Simulation summary

r²SCAN+rVV10 predicts that (cyclopentadienyl)tris(dimethylamido)hafnium adsorbed on bare (0001) face of ruthenium (1.01 nm² supercell) (remark: crowded by its periodic images) has a Δμ per cell on adsorption (positive for positive end outward) of 1.12 e Å, a Δφ on adsorption of -2.06 eV, a zero-point vibrational energy correction to E<sub>ads</sub> of 0.01 eV and an entropy change on adsorption (harmonic approximation, 250 °C, 1 bar) of -306 J/(mol K).

r²SCAN+rVV10 predicts that aniline adsorbed on H–Si(110) (every top-layer Si singly H-terminated) (1.25 nm² supercell) has a minimum C(molecule)–H(surface) distance of 2.67 Å.

PBEsol + harmonic transition-state theory on rescaled r²SCAN geometries and vibrations predicts that diffusion of interstitial F in cubic Ni<sub>3</sub>Si in Pm-3m, #221 (remark: not checked against measurements; most of the impurity would be trapped at vacancies, so a measured diffusivity would be lower) has a base-10 logarithm of the diffusivity D (m²/s) at 100 °C of -18.6, a base-10 logarithm of the diffusivity D (m²/s) at 400 °C of -13.0, a base-10 logarithm of the diffusivity D (m²/s) at 800 °C of -10.4, an apparent activation energy of the diffusion coefficient at 400 °C of 0.94 eV and a log₁₀ of the diffusivity prefactor in m²/s at 400 °C of -6.0.

rev-vdW-DF2//r²SCAN+rVV10 gives HfCl4 adsorbed on a full inhibitor layer of (dimethylamino)dimethyl(octyl)silane (bound by SiMe2(nOct)(NMe2) → SiC12H28N* + ½ H2; 1.3 per nm²), less one molecule per cell, on bare (111) face of copper (1.48 nm² supercell) (remark: not checked against measurements) a molecular adsorption energy (negative if bound) of -1.18 eV.

DFT-r2SCAN predicts that Al at the Σ17 (530)[001] STGB in bcc Mo (lowest-energy site, one solute atom per 0.87 nm²) has a nearest Mo neighbour distance from the Al solute of 2.70 Å, a Bader charge on the Al solute atom of 0.93 e and a Voronoi volume of the Al solute of 16.6 Å3.

DFT-HSE06 gives substitutional N on the O site in rhombohedral Pb<sub>2</sub>ZrTiO<sub>6</sub> in R3m, #160 (Wyckoff 9b, neighbors Zr ×1, Ti ×1, Pb ×1, avg. distance 2.19 Å) (remark: an unsure finite-size correction; the host's gap is unsure; not checked against measurements) a transition level (5+/4+) above E<sub>v</sub> of 1.06 eV and a transition level (5+/4+) below E<sub>c</sub> of 2.87 eV.

DFT-HSE06 gives substitutional F on the O site in amorphous In-Ga-O (In:Ga = 2:1) (site: O, original bond lengths: O–Ga 1.92 and 1.93 Å, O–In 2.12 and 2.17 Å) (remark: a learned potential made the glass; not checked against measurements; one site in one model) a transition level (+/-) below E<sub>c</sub> of -1.50 eV.

DFT-r2SCAN predicts that an O atom (neighbours Zn at 1.95 Å (which has 4 O), Zn at 1.96 Å (4 O), In at 2.07 Å (4 O); 2.32 Å from the defect) at an O vacancy (charge +1; the missing O was bonded to 1 In, 1 Ga and 2 Zn; nearest metals Ga at 1.8 Å, Zn at 1.9 Å, In at 2.5 Å, Zn at 2.8 Å and Ga at 3.6 Å) in a-InGaZnO<sub>4</sub> obtained at a quenching rate of 3 K ps⁻¹ (remark: not checked against measurements; a learned potential made the glass; it may ionize in a larger cell; this form is never the stable one in HSE06) has a ¹⁷O isotropic hyperfine coupling constant of -78.0 MHz, a ¹⁷O HFC tensor principal value of least magnitude of -64.0 MHz, an intermediate-magnitude principal value of the ¹⁷O hyperfine tensor of -65.0 MHz and a principal value of A(¹⁷O) with the largest magnitude of -105 MHz.

DD-PBE0 gives substitutional N on the O site in amorphous Ga-Zn-O (Ga:Zn = 5:1) (site: O, original coordination: 3 Ga (1.82, 1.84, 1.95 Å), Fermi level: CBM, reference states: ½N<sub>2</sub> and ½O<sub>2</sub>) (remark: a learned potential made the glass; not checked against measurements, and a related check on crystals missed; one site in one model; may include the glass's own relaxation; includes a lasting rearrangement of the glass) a defect formation energy E^f[X^q] for q = +1 of 5.61 eV.

CCSD(T)//ωB97X-D3(BJ) predicts that the gas-phase insertion Si(CH3)4 + SiH2 → CH3SiH2Si(CH3)2CH3 has a ΔH<sub>rxn</sub> at 298 K of -211.2 kJ/mol.

ωB97X-D3(BJ) gives the ligand redistribution CoCl<sub>2</sub>(g) + BH<sub>3</sub>(g) → CoHCl(g) + BH<sub>2</sub>Cl(g) a length of the reacting Co–Cl bond in the first reactant of 2.09 Å, a Mayer bond order (MBO) of the reactive Co–Cl bond in the first reactant of 1.13, a net charge on the Co atom in reactant 1 by Hirshfeld partitioning of 0.44 e, a d(B–H) of the reacting bond in the second reactant of 1.20 Å, a B–H Mayer bond order in the second reactant (reacting bond) of 0.98 and a Hirshfeld charge of the boron atom in the second reactant of 0.18 e.

HISS predicts that a Si dangling bond (backed by two Si and one O) with As in place of the Si near the interface of HfO2/SiO2 on Si(001) (in the silicon, 0.6 Å away from interface 1 with SiO<sub>2</sub>, top (001) face) (remark: one site in one model; shallow levels aren't counted) has a stable charge state throughout the Si band gap of 0.00 e.

DFT-r2SCAN predicts that O vacancy close to the GaN(0001)/Al<sub>2</sub>O<sub>3</sub> interface (Ga-face (0001) GaN/a-Al<sub>2</sub>O<sub>3</sub> interface 1, site 4.8 Å into the Al<sub>2</sub>O<sub>3</sub>, bonded to 3 Al) (remark: one site in one model; not converged with the cell's size; a lower structure may be missing; the same calculation in HSE06 missed its lab check) has a U_eff (q = +1) of -0.69 eV.

PBE0-D3(BJ)//ωB97X-D3(BJ) gives the HfH<sub>2</sub>⁺ + H + 2e⁻ channel in electron ionization of gaseous HfH<sub>3</sub> (remark: not checked against measurements) a minimum energy thermochemically required for the reaction at 0 K of 10.14 eV.

DFT-HSE06 gives an O vacancy with 2 Al substituting for 2 neighboring Hf near the a-HfO<sub>2</sub>/a-In<sub>3</sub>GaZn<sub>2</sub>O<sub>8</sub> interface (depth in a-HfO<sub>2</sub> = 0.1 Å, relative to interface 1) (remark: one site in one model; a lower structure may be missing; a nearby site is lower; a lower state of another sort isn't counted; includes a wider rearrangement of the stack; a hybrid's energy for a metal is a doubtful reference; not checked against measurements) a passivation reaction energy (negative if exothermic) exchanging atoms with fcc Al and hcp Hf (Fermi level at mid-gap of amorphous In3GaZn2O8) of 6.86 eV.

r²SCAN + dilute-defect thermodynamics with r²SCAN vibrations gives Si on Hf's site in Hf2Si in I4/mcm (remark: not checked against measurements) a log₁₀ of the thermal-equilibrium defect concentration per lattice site at 400 °C at exact stoichiometry of -19.5, a log10 of the equilibrium defect site fraction (per lattice site) at 400 °C, 0.2 at.% Hf excess of -43.6 and a log10 of the equilibrium defect site fraction (per lattice site) at 400 °C, 0.2 at.% Si excess of -2.7.

ωB97M-V//ωB97X-D3(BJ) predicts that gaseous AlCl2(SMe2) (name: dichloro(dimethyl sulfide)aluminium) (remark: not checked against measurements) has an adiabatic electron affinity (AEA) with the anion as a loose complex of fragments of 1.85 eV.

DFT-r2SCAN gives a free-standing (100) nanofilm (thickness 1.16 nm) of cubic Ir in Fm-3m, #225 (6 atomic layers thick, [011] transport direction, T = 300 K) (remark: not checked against measurements) a Sharvin conductance per unit width with E<sub>F</sub> shifted by -0.2 eV of 26.4 G₀/nm, a Sharvin conductance per unit width with E<sub>F</sub> shifted by -0.1 eV of 25.7 G₀/nm, a Sharvin conductance per unit width with E<sub>F</sub> shifted by +0.1 eV of 24.3 G₀/nm and a Sharvin conductance per unit width with E<sub>F</sub> shifted by +0.2 eV of 23.8 G₀/nm.

r²SCAN-D4//ωB97X-D3(BJ) gives the gas-phase ion-pair formation e⁻ + PtBr2(CO)2 → PtBr(CO)2⁺ + Br⁻ + e⁻ (remark: not checked against measurements) a minimum energy thermochemically required for the reaction at 0 K of 7.98 eV.

HSE06-D3(BJ)//r²SCAN+rVV10 predicts that the reaction MoCl5 → MoCl4* + Cl* at a full inhibitor layer of benzotriazole (bound by benzotriazole + OH* → C6H4N3* + H2O; 3.6 per nm²), less one molecule per cell, on amorphous Al<sub>2</sub>O<sub>3</sub> with 7.2 OH per 100 Å² of surface (1.11 nm² supercell) (remark: not checked against measurements; an unconfirmed saddle; one patch of a glass that a learned potential made; the slab has a lower form) has a transition-state energy relative to the separated reactants of -0.68 eV, an activation energy E<sub>a</sub> referenced to the adsorbed state of 0.86 eV and a ΔE<sub>TS</sub> = E<sub>TS</sub>(with inhibitor) − E<sub>TS</sub>(without inhibitor), best site on each surface of 1.28 eV.

DFT-r2SCAN gives brittle cleavage along a (111) sheet of Mo solutes occupying Al lattice sites in cubic Al in Fm-3m, #225 (3.63 Mo atoms/nm² (1 per 4 primitive surface cells), charge-neutral supercell, cleaved between atomic layers 2.30 Å apart) an unrelaxed separation energy at an opening displacement of 2.2 Å of 2.042 J/m² and an unrelaxed W<sub>sep</sub> at large separation of 2.270 J/m².

harmonic transition-state theory on r²SCAN+rVV10//rev-vdW-DF2 gives SiH<sub>3</sub>Cl(a) → SiH<sub>3</sub>(a) + Cl(a) on the Si-terminated (111) face of NiSi<sub>2</sub> (remark: the same calculation in rev-vdW-DF2 missed its lab check on barriers) a log10 of the forward rate coefficient in s⁻¹ at 200 °C of 5.3, a log10 of the forward rate coefficient in s⁻¹ at 300 °C of 6.3, a log10 of the forward rate coefficient in s⁻¹ at 400 °C of 7.1, a log10 of the backward rate constant in site⁻¹ s⁻¹ at 300 °C and unit coverages of -2.8 and a reactive sticking coefficient at 300 °C (log10) of -6.3.

DFT-r2SCAN predicts that a Zn atom (with a share of the trapped electrons; neighbours O at 2.01, 2.02 and 2.11 Å; nearest metal Zn at 2.54 Å; 2.5 Å from the defect) at an O vacancy holding one H (charge -1; as H on metal; the missing O was bonded to 1 In and 3 Zn; nearest metals Zn at 1.8 Å, Zn at 2.2 Å, In at 2.3 Å, Zn at 2.5 Å and Zn at 3.1 Å) in amorphous InZnO_x (In/Zn = 1/5) (remark: a learned potential made the glass; it may ionize in a larger cell; metals trap two of the electrons, and in HSE06 such forms are almost never as stable as charge +1) has a sphere-projected s population difference for the same atom (defective minus defect-free) of 0.09.

DFT-r2SCAN gives an interstitial Cl atom in cubic W in Im-3m, #229 (remark: not checked against measurements; may not be converged with the cell's size) a site energy of Cl relative to its most favourable site, E<sub>f</sub> − E<sub>f</sub>,min of 3.75 eV.